Simulation summary

SevenNet-0+D3(BJ) (machine-learned potential) run on Cu2Al2SiGeSe8 (C2, monoclinic) finished: formation energy = -0.49 eV/atom
DFT (PBEsol) run on CaLa2Nb2O9 (I4/mmm, tetragonal) finished: formation energy = -3.16 eV/atom
WC run on MgZnC2N4 (R-3m, rhombohedral) finished: formation energy = -0.42 eV/atom
DFT (PBEsol) run on TiSiP (P4/nmm, tetragonal) finished: formation energy = -0.78 eV/atom
DFT (PBEsol) run on Sb5P, 2D sheet finished: formation energy = 0.21 eV/atom
revTPSS run on La2NiSnO6 (P4/mmm) (remark: doubtful: it includes the strain energy of another functional's geometry) finished: formation energy = -2.29 eV/atom
MACE-MPA-0 (machine-learned potential) run on VCuCd2 (P4/mmm, tetragonal) finished: formation energy = 0.30 eV/atom
DFT (r2SCAN) run on Y2ScCu9 (R-3m) finished: formation energy = -0.16 eV/atom
MACE-MPA-0 (machine-learned potential) run on SbAlO3 (R3m, rhombohedral) finished: formation energy = -2.18 eV/atom
hybrid DFT (HSE06) run on Zr2GeP3 (P-4m2) (remark: doubtful: it includes the strain energy of another functional's geometry) finished: formation energy = -0.99 eV/atom
RPA@r2SCAN run on TiPtS3Te (P3m1, trigonal) finished: formation energy = -0.87 eV/atom
DFT (PBEsol) run on NaAg3HfTe4 (P-43m, cubic) finished: formation energy = -0.44 eV/atom